We ran vdW-DF3-opt2 on AuCuIn₂Te₄ (space group I-4, no. 82) and found that its VRH shear modulus G is 16.00 GPa, its aggregate Young's modulus Y (VRH) is 43.11 GPa, its C11 is 59.83 GPa, its C12 is 40.64 GPa and its C13 is 40.52 GPa. We ran Stillinger-Weber (force field) on Hg₂ZnTe₃ (space group I-4m2, no. 119) and found that its VRH shear modulus G is 15.85 GPa, its aggregate Young's modulus Y (VRH) is 42.62 GPa, its C11 is 72.33 GPa, its C12 is 29.74 GPa, its C13 is 36.44 GPa and its C33 is 61.08 GPa. When MgTiNi (space group P4/nmm, no. 129) is calculated with EAM (force field), the VRH shear modulus G is 23.70 GPa, the aggregate Young's modulus Y (VRH) is 63.86 GPa, the C11 is 84.43 GPa, the C12 is 54.46 GPa, the C13 is 68.00 GPa and the C33 is 80.43 GPa. We ran MACE-MPA-0+D3(BJ) (machine-learned potential) on Zr₃TiNi₄Ge₄ (space group P-43m, no. 215) and found that its VRH shear modulus G is 76.29 GPa, its aggregate Young's modulus Y (VRH) is 196.8 GPa, its largest normal-mode wavenumber at the simulation cell's Brillouin-zone center is 277.0 1/cm, its energy relative to the composition-weighted average of TiNiGe and ZrNiGe in their F-43m forms is 6.210 meV per atom, its Voigt-Reuss-Hill Poisson ratio ν_VRH is 0.290 and its aggregate compressional wave velocity V_P is 5.946 km/s. When BaAg2Al (space group P63/mmc) is calculated with MACE-MPA-0 (machine-learned potential), the VRH shear modulus G is 21.35 GPa, the aggregate Young's modulus Y (VRH) is 53.89 GPa, the C11 is 85.50 GPa, the C12 is 32.16 GPa, the C13 is 14.71 GPa and the C33 is 57.28 GPa. We ran PET-OMat-S (machine-learned potential) on VNi₅ (space group Cmmm, no. 65) and found that its VRH shear modulus G is 94.78 GPa, its aggregate Young's modulus Y (VRH) is 245.7 GPa, its Voigt-Reuss-Hill Poisson ratio ν_VRH is 0.296, its aggregate compressional wave velocity V_P is 6.152 km/s, its isotropic aggregate V_S is 3.310 km/s and its elastic Debye temperature θ_D is 494.4 K. We ran PET-OMat-S (machine-learned potential) on MgRh₂Si (space group Cmcm, no. 63) and found that its VRH shear modulus G is 61.95 GPa, its aggregate Young's modulus Y (VRH) is 161.3 GPa, its Voigt-Reuss-Hill Poisson ratio ν_VRH is 0.302, its aggregate compressional wave velocity V_P is 5.441 km/s, its isotropic aggregate V_S is 2.900 km/s and its elastic Debye temperature θ_D is 395.1 K. When Ba₄CaF₁₀ (space group I4/m, no. 87) is calculated with PET-MAD-S 1.6 (machine-learned potential), the VRH shear modulus G is 27.05 GPa, the aggregate Young's modulus Y (VRH) is 71.09 GPa, the C11 is 98.90 GPa, the C12 is 45.44 GPa, the C13 is 45.85 GPa and the C33 is 102.3 GPa. We ran MACE-MPA-0 (machine-learned potential) on InSnBr₃ (space group R-3, no. 148) and found that its VRH shear modulus G is 2.43 GPa, its aggregate Young's modulus Y (VRH) is 6.73 GPa, its C11 is 10.92 GPa, its C12 is 7.98 GPa, its C13 is 8.84 GPa and its C33 is 13.72 GPa. When Ti₃TaGa₂C₂ (space group P3m1, no. 156) is calculated with PET-OMat-S (machine-learned potential), the VRH shear modulus G is 100.1 GPa, the aggregate Young's modulus Y (VRH) is 243.6 GPa, the C11 is 280.1 GPa, the C12 is 79.09 GPa, the C13 is 82.17 GPa and the C33 is 245.1 GPa. When Ca₃RhSn₃ (space group C2/m, no. 12) is calculated with PET-OMat-S (machine-learned potential), the VRH shear modulus G is 19.48 GPa, the aggregate Young's modulus Y (VRH) is 51.36 GPa, the Voigt-Reuss-Hill Poisson ratio ν_VRH is 0.318, the aggregate compressional wave velocity V_P is 3.812 km/s, the isotropic aggregate V_S is 1.968 km/s and the elastic Debye temperature θ_D is 217.8 K. When Sr₂Ni₄MgZn₅ (space group Cmmm, no. 65) is calculated with PET-OMat-S (machine-learned potential), the VRH shear modulus G is 34.08 GPa, the aggregate Young's modulus Y (VRH) is 88.15 GPa, the largest normal-mode wavenumber at the simulation cell's Brillouin-zone center is 308.4 1/cm, the energy relative to the composition-weighted average of SrNi₂Zn₃ and SrNi₂Mg₃ in their P6/mmm forms is -0.778 meV per atom, the Voigt-Reuss-Hill Poisson ratio ν_VRH is 0.293 and the aggregate compressional wave velocity V_P is 4.392 km/s. We ran PET-OMat-S (machine-learned potential) on MgGaAlSe₃Te (space group P1, no. 1) and found that its VRH shear modulus G is 17.40 GPa, its aggregate Young's modulus Y (VRH) is 43.87 GPa, its Voigt-Reuss-Hill Poisson ratio ν_VRH is 0.260, its aggregate compressional wave velocity V_P is 3.619 km/s, its isotropic aggregate V_S is 2.059 km/s and its elastic Debye temperature θ_D is 224.2 K. When Pb5Se4Te (space group Immm) is calculated with PET-OMat-S (machine-learned potential), the VRH shear modulus G is 20.86 GPa, the aggregate Young's modulus Y (VRH) is 53.81 GPa, the Voigt-Reuss-Hill Poisson ratio ν_VRH is 0.290, the aggregate compressional wave velocity V_P is 2.987 km/s, the isotropic aggregate V_S is 1.625 km/s and the elastic Debye temperature θ_D is 171.6 K. We ran PET-OMat-S (machine-learned potential) on TiNb2Si6 (space group C222) and found that its VRH shear modulus G is 117.3 GPa, its aggregate Young's modulus Y (VRH) is 283.1 GPa, its Voigt-Reuss-Hill Poisson ratio ν_VRH is 0.207, its aggregate compressional wave velocity V_P is 7.904 km/s, its isotropic aggregate V_S is 4.804 km/s and its elastic Debye temperature θ_D is 646.5 K. When CoTeO3 (space group Pnma) is calculated with MACE-MPA-0 (machine-learned potential) (remark: not the ground state), the VRH shear modulus G is 39.98 GPa, the aggregate Young's modulus Y (VRH) is 104.9 GPa, the Voigt-Reuss-Hill Poisson ratio ν_VRH is 0.312, the aggregate compressional wave velocity V_P is 4.880 km/s, the isotropic aggregate V_S is 2.553 km/s and the elastic Debye temperature θ_D is 364.5 K. We ran PET-OMat-S (machine-learned potential) on ScAuAg (space group I4mm) and found that its VRH shear modulus G is 42.63 GPa, its aggregate Young's modulus Y (VRH) is 112.1 GPa, its C11 is 124.3 GPa, its C12 is 93.13 GPa, its C13 is 72.95 GPa and its C33 is 185.0 GPa. We ran PET-OMAD-S (machine-learned potential) on NbRu5Al4 (space group P4/mmm) and found that its VRH shear modulus G is 107.6 GPa, its aggregate Young's modulus Y (VRH) is 275.7 GPa, its C11 is 342.2 GPa, its C12 is 148.7 GPa, its C13 is 140.6 GPa and its C33 is 344.2 GPa. We ran PET-OMat-S (machine-learned potential) on Zr₆Al₂InN₃ (space group Cmcm, no. 63) and found that its VRH shear modulus G is 75.74 GPa, its aggregate Young's modulus Y (VRH) is 190.3 GPa, its largest normal-mode wavenumber at the simulation cell's Brillouin-zone center is 512.1 1/cm, its energy relative to the composition-weighted average of Zr₂InN and Zr₂AlN in their P63/mmc forms is 8.513 meV per atom, its Voigt-Reuss-Hill Poisson ratio ν_VRH is 0.256 and its aggregate compressional wave velocity V_P is 6.113 km/s. When LuSc₃Ni₂Ga₂ (space group I4mm, no. 107) is calculated with SevenNet-0 (machine-learned potential), the VRH shear modulus G is 21.51 GPa, the aggregate Young's modulus Y (VRH) is 59.45 GPa, the largest normal-mode wavenumber at the simulation cell's Brillouin-zone center is 195.3 1/cm, the energy relative to the composition-weighted average of Sc₂NiGa and Lu₂NiGa in their P4/mmm forms is 4.310 meV per atom, the Voigt-Reuss-Hill Poisson ratio ν_VRH is 0.382 and the aggregate compressional wave velocity V_P is 4.144 km/s. When CsRbSnBr6 (space group F-43m) is calculated with DFT-PBEsol, the VRH shear modulus G is 6.49 GPa, the aggregate Young's modulus Y (VRH) is 16.51 GPa, the largest normal-mode wavenumber at the simulation cell's Brillouin-zone center is 208.2 1/cm, the energy relative to the composition-weighted average of Rb₂SnBr₆ and Cs₂SnBr₆ in their Fm-3m forms is 0.798 meV per atom, the Voigt-Reuss-Hill Poisson ratio ν_VRH is 0.271 and the aggregate compressional wave velocity V_P is 2.167 km/s. We ran MACE-MPA-0 (machine-learned potential) on Zr₂Ti₄VN₇ (space group Imm2, no. 44) and found that its VRH shear modulus G is 124.3 GPa, its aggregate Young's modulus Y (VRH) is 319.2 GPa and its Voigt-Reuss-Hill Poisson ratio ν_VRH is 0.284. When Ru3CoNiAl5 (space group P4mm) is calculated with MACE-MPA-0 (machine-learned potential), the VRH shear modulus G is 111.1 GPa, the aggregate Young's modulus Y (VRH) is 276.9 GPa, the C11 is 322.2 GPa, the C12 is 118.0 GPa, the C13 is 104.7 GPa and the C33 is 335.9 GPa. We ran PET-MAD-S 1.6 (machine-learned potential) on Ti₄TaMo₃C₆ (space group P1, no. 1) and found that its VRH shear modulus G is 108.4 GPa, its aggregate Young's modulus Y (VRH) is 272.8 GPa, its largest normal-mode wavenumber at the simulation cell's Brillouin-zone center is 664.4 1/cm, its energy relative to the composition-weighted average of Ti₂Ta₂C₃ and Ti₂Mo₂C₃ in their C2/m forms is 0.293 meV per atom, its Voigt-Reuss-Hill Poisson ratio ν_VRH is 0.259 and its aggregate compressional wave velocity V_P is 6.683 km/s. We ran DFT-PBEsol on Ba₄SiCl₄ (space group C2/m, no. 12) and found that its VRH shear modulus G is 7.91 GPa, its aggregate Young's modulus Y (VRH) is 20.83 GPa, its Voigt-Reuss-Hill Poisson ratio ν_VRH is 0.316, its aggregate compressional wave velocity V_P is 2.921 km/s and its isotropic aggregate V_S is 1.516 km/s. We ran PET-OMat-S (machine-learned potential) on TaVSi (space group P4/nmm, no. 129) and found that its VRH shear modulus G is 76.80 GPa, its aggregate Young's modulus Y (VRH) is 204.2 GPa, its C11 is 245.6 GPa, its C12 is 221.8 GPa, its C13 is 118.9 GPa and its C33 is 390.1 GPa. We ran PET-MAD-S 1.6 (machine-learned potential) on CsAsS₃ (space group Immm, no. 71) and found that its VRH shear modulus G is 4.90 GPa, its aggregate Young's modulus Y (VRH) is 12.57 GPa, its largest normal-mode wavenumber at the simulation cell's Brillouin-zone center is 486.4 1/cm, its Voigt-Reuss-Hill Poisson ratio ν_VRH is 0.284, its aggregate compressional wave velocity V_P is 2.272 km/s and its isotropic aggregate V_S is 1.249 km/s. When CsIO₃ (space group Pmn2₁, no. 31) is calculated with SOGGA, the VRH shear modulus G is 15.37 GPa, the aggregate Young's modulus Y (VRH) is 37.89 GPa, the Voigt-Reuss-Hill Poisson ratio ν_VRH is 0.233, the aggregate compressional wave velocity V_P is 2.888 km/s, the isotropic aggregate V_S is 1.704 km/s and the elastic Debye temperature θ_D is 209.5 K. We ran BEEF-vdW on Cd₂SnPbPAs₃ (space group P1, no. 1) and found that its VRH shear modulus G is 20.00 GPa, its aggregate Young's modulus Y (VRH) is 51.96 GPa, its largest normal-mode wavenumber at the simulation cell's Brillouin-zone center is 286.8 1/cm, its energy relative to the composition-weighted average of Cd₂Sn₂PAs₃ and Cd₂Pb₂PAs₃ in their C2 forms is 0.061 meV per atom, its Voigt-Reuss-Hill Poisson ratio ν_VRH is 0.299 and its aggregate compressional wave velocity V_P is 3.542 km/s. When ScHfCu (space group I4mm, no. 107) is calculated with PET-MAD-S 1.6 (machine-learned potential), the VRH shear modulus G is 39.82 GPa, the aggregate Young's modulus Y (VRH) is 103.1 GPa, the C11 is 127.0 GPa, the C12 is 47.87 GPa, the C13 is 70.43 GPa and the C33 is 127.5 GPa. We ran PET-OMAD-S (machine-learned potential) on Au4Cu2Li3 (space group C2/m) and found that its VRH shear modulus G is 33.98 GPa, its aggregate Young's modulus Y (VRH) is 91.33 GPa, its largest normal-mode wavenumber at the simulation cell's Brillouin-zone center is 411.6 1/cm, its Voigt-Reuss-Hill Poisson ratio ν_VRH is 0.344, its aggregate compressional wave velocity V_P is 3.447 km/s and its isotropic aggregate V_S is 1.682 km/s. When ScNiLiAl (space group Imm2, no. 44) is calculated with PET-OMat-S (machine-learned potential), the VRH shear modulus G is 37.83 GPa, the aggregate Young's modulus Y (VRH) is 98.85 GPa, the Voigt-Reuss-Hill Poisson ratio ν_VRH is 0.306, the aggregate compressional wave velocity V_P is 5.923 km/s, the isotropic aggregate V_S is 3.129 km/s and the elastic Debye temperature θ_D is 424.3 K.